With r²SCAN with HSE06 band edges, we obtain for an O-site vacancy in PdSeO4 (space group C2/c, no. 15) (Wyckoff site 8f, x = 0.18, y = 0.08, z = 0.78) (remark: further charges may be stable) an acceptor level (0/1-) above Ev of 2.25 eV and an acceptor level (0/1-) below Ec of 1.05 eV.
Calculations on He migration by the interstitial mechanism in TiO2 (anatase, charge 0) with CCSD(T) embedded in RPA+ (remark: this method missed its lab check) yield an E_mig for diffusion in three dimensions of 0.20 eV.
With r²SCAN+rVV10, we obtain for the (203) surface of In5SnSb3Te (space group P1) (ending in In5SnSb3Te over In5SnSb3Te) a mean specific surface energy of 0.53 J m⁻² and a mean tensile surface stress averaged over in-plane directions of 0.4 N/m.
Calculations on a (112)-oriented surface of Sc2Ba3O5S (space group P4/mmm, no. 123) (outermost layer Sc, subsurface Ba) with r2SCAN yield a surface energy of 1.20 J m⁻².
Calculations on a (10-10)-oriented surface of Al3TbCl12 (space group P3_112, no. 151) (outermost layer 2 Cl, subsurface 2 Al, 4 Cl, 2 Cl, Tb (out of TbCl2) and 4 Cl, from the bulk band edges) with r²SCAN+rVV10 (remark: 4f levels left out) yield an E_vac − E_CBM of 4.21 eV.
With r²SCAN with HSE06 band edges, we obtain for Cl on C's site in 4H-SiC (space group P63mc) (site 2b at 1/3 2/3 0.44) a number of unpaired electrons (q = +3) of 0.00 and a number of unpaired electrons (q = +2) of 1.
Calculations on a (100)-oriented surface of C7H12Li2O11S (space group P-1, no. 2) (outermost layer half a plane of H, subsurface half a plane of H4O4, H, HO, 2 C, half a plane of H and O, from the bulk band edges) with r²SCAN+rVV10 yield an ionization potential (IP) of 5.81 eV.
With r2SCAN, we obtain for the (10-11) surface of Ca2MnPt3 (space group R-3m) (ending in half a plane of Pt over Ca) a surface energy of 1.30 J m⁻².
Calculations on the (010) surface of CaBi2RhO6 (space group P21/c) (ending in half a plane of O over O, BiO, CaRh, BiO, O and 2 O) with r2SCAN yield a work function Φ of 4.97 eV.
Calculations on a (101)-oriented surface of AgTiZr2 (space group P4/mmm, no. 123) (outermost layer half a plane of Ti, subsurface Zr) with r2SCAN yield a surface energy of 1.76 J m⁻².
Calculations on Ag on the Hg site in HgCuAgSiSe4 (space group I-4, no. 82) with r²SCAN with HSE06 band edges yield an acceptor level (0/1-) above Ev of 0.04 eV and an acceptor level (0/1-) below Ec of 0.81 eV.
Calculations on a (110)-oriented surface of Ge2O3F2 (space group P-1, no. 2) (outermost layer half a plane of F, subsurface GeF, from the bulk band edges) with HSE06 yield an ionization potential (IP) of 8.79 eV.